Computed values

r2SCAN+rVV10 predicts that C8H10F2N6O3 [P-1] has a computed least direct gap of 3.19 eV.

DFT (r2SCAN) gives LaCoGa$_{2}$ [Cmmm] an electrons per atom (filled shells, Ga 4s) of 1.2, a band centre from the Fermi level (filled shells, Ga 4s) of -6.32 eV, an electrons per atom (filled shells, Ga 4p) of 2.3 and a band centre from the Fermi level (filled shells, Ga 4p) of -2.51 eV.

DFT (r2SCAN) gives YbPdSn [P-62m] a unscreened plasma energy of free electrons of 3.09 eV, a least unscreened plasma energy over polarisations of 2.75 eV, a lowest plasmon of 13.28 eV, a plasmonic quality −ε1/ε2 at 633 nm of 0.01, a sunlight absorbed by an opaque piece of 44 % and a daylight through a 10 nm film of 27 %.

DFT (r2SCAN) predicts that LaRu2Si2 [I4/mmm] has a nearest neighbours (Ru–Si) of 2.38 Å and a nearest neighbours (La–Ru) of 3.27 Å.

r2SCAN+rVV10 predicts that Cs3CePu2Te6 [C2/m] has an electrons per atom (filled shells, Pu 5f) of 5.3, a band centre from the valence band top (filled shells, Pu 5f) of -1.05 eV, an electrons per atom (filled shells, Te 5s) of 1.7, a band centre from the valence band top (filled shells, Te 5s) of -10.60 eV, an electrons per atom (filled shells, Te 5p) of 4.7 and a band centre from the valence band top (filled shells, Te 5p) of -2.07 eV.

DFT (r2SCAN) gives Ca$_{2}$Co$_{4}$Ge$_{3}$P [P4mm] a bulk modulus of 102 GPa.

DFT (r2SCAN) gives BaAgCr$_{2}$O$_{8}$ [P$\bar{1}$] an elastic constant (C24) of 1.1 GPa, an elastic constant (C25) of 0.7 GPa, an elastic constant (C26) of 9.7 GPa, an elastic constant (C34) of -16.8 GPa, an elastic constant (C35) of 6.7 GPa and an elastic constant (C36) of 3.8 GPa.

DFT (r2SCAN) gives Ti$_{4}$BC$_{2}$ [Cmcm] (remark: metallic, and in good metals electrons carry most of the heat) a bulk over shear modulus of 1.56, a longitudinal sound speed of 9.11 km/s, a transverse sound speed of 5.36 km/s, a mean sound speed of 5.94 km/s, a Debye temperature of 782 K and a minimum lattice thermal conductivity of 2.2 W/(m K).

r2SCAN+U gives Li2FeGaO4 [P2/m] a mean Bader basin volume (Li) of 3.0 Å³, a mean Bader basin volume (Fe) of 7.4 Å³, a mean Bader basin volume (Ga) of 6.9 Å³ and a mean Bader basin volume (O) of 12.9 Å³.

DFT (r2SCAN) predicts that La$_{2}$NiRu$_{2}$ [Immm] has a mean Bader charge (La) of 1.26 e, a mean Bader charge (Ni) of -0.60 e and a mean Bader charge (Ru) of -0.96 e.

DFT (r2SCAN) gives Y$_{2}$Zn$_{2}$Sn [Cmmm] an interband ε2 (3 eV) of 15 and an interband ε2 (5 eV) of 7.2.

DFT (r2SCAN) gives Ba2MnNpS6 [C2/m] a magnetic moment of 0.6 μB/atom.

DFT (r2SCAN) gives the Mössbauer hyperfine parameters of 193Ir in Sr$_{2}$MgIrGa$_{2}$ [Ibam] an isomer shift against Ir metal (Ir) of -0.05 mm/s.

DFT (r2SCAN) predicts that holmium gallium garnet (Ho$_{3}$Ga$_{5}$O$_{12}$) has an electron effective mass of 0.34 m_e.

r2SCAN+rVV10 gives C$_{8}$H$_{16}$Cl$_{2}$N$_{2}$OPtS [P$\bar{1}$] an electrons per atom (filled shells, Cl 3p) of 5.5 and a band centre from the valence band top (filled shells, Cl 3p) of -2.18 eV.

DFT (r2SCAN) predicts that CaSc$_{2}$Zr$_{3}$N$_{6}$ [C2/m] has a formation energy of -2.0 eV/atom.

r2SCAN+U gives Ba$_{5}$Cr$_{3}$O$_{12}$F [P6$_{3}$] a field gradient Vzz (Cr) of 9.41 ×10²¹ V/m², a field gradient's asymmetry (Cr) of 0.20, a quadrupole coupling size (Cr) of 34.1 MHz, a highest NQR line (Cr) of 17.2 MHz, a field gradient Vzz (F) of -0.164 ×10²¹ V/m² and a field gradient's asymmetry (F) of 0.00.

DFT (r2SCAN) predicts that Zr$_{2}$MnPd [P4/mmm] has a magnetisation of 0.28 T and a spin polarisation at Fermi level of 19 %.

DFT (r2SCAN) predicts that K$_{2}$SnCl$_{2}$F$_{4}$ [I4/mmm] has an electron mass (in the ab plane) of 0.89 m_e and an electron mass (along c) of 0.49 m_e.

DFT (r2SCAN) predicts that Sc5ZrRh6 [Cmmm] (remark: metallic, and in good metals electrons carry most of the heat) has a bulk over shear modulus of 3.33, a longitudinal sound speed of 5.28 km/s, a transverse sound speed of 2.45 km/s, a mean sound speed of 2.76 km/s, a Debye temperature of 320 K and a minimum lattice thermal conductivity of 0.86 W/(m K).

hybrid DFT (HSE06) predicts that TlSrCeCl6 [P-31c] has a computed least direct gap of 4.83 eV.

DFT (r2SCAN) predicts that BaSrGa$_{2}$ [P4/mmm] has a permittivity at 633 nm (ε1) of -5.8 and a permittivity at 633 nm (ε2) of 15.

DFT (r2SCAN) gives CaAg$_{3}$Al$_{2}$ [Cmmm] a wavelength (dip in reflectance) of 460 nm and a reflectance (dip in reflectance) of 49 %.

r2SCAN+rVV10 predicts that C$_{9}$H$_{10}$ClNO$_{5}$S [P$\bar{1}$] has a volume of 10 Å³/atom.

DFT (r2SCAN) predicts that Ta$_{6}$V$_{7}$ [R$\bar{3}$m] has a computed band gap with spin-orbit coupling of 0.00 eV.

r2SCAN+rVV10 gives C$_{4}$H$_{4}$Li$_{2}$O$_{6}$ [P2$_{1}$/c] a formation energy of -1.2 eV/atom.

DFT (r2SCAN) predicts that Am(CO$_{3}$)F [P$\bar{6}$2m] has a magnetisation of 0.33 T.

r2SCAN+rVV10 predicts that AgNpCl6 [R-3] has a formation energy of -1.6 eV/atom.

r2SCAN+rVV10 gives Y$_{4}$ZrSb$_{5}$ [I4/mmm] an interband ε2 (3 eV) of 12 and an interband ε2 (5 eV) of 10.

DFT (r2SCAN) gives UFeB$_{4}$ [Pbam] a bulk modulus of 226 GPa.

r2SCAN+rVV10 predicts that Sr$_{5}$MnS$_{6}$ [C2/m] has a distance to the next valence band of its spin of 0.00 eV.

DFT (r2SCAN) gives NiCuAuZn [Pmmm] a mean Bader basin volume (Ni) of 11.8 Å³, a mean Bader basin volume (Cu) of 11.3 Å³, a mean Bader basin volume (Au) of 18.2 Å³ and a mean Bader basin volume (Zn) of 11.1 Å³.